Calculated properties

[DFT (PBEsol)] Fe-Co compound FeCo8 (I4/mmm, #139), uniaxial strain ε = -1% along [110]: average transverse strain = 0.382 %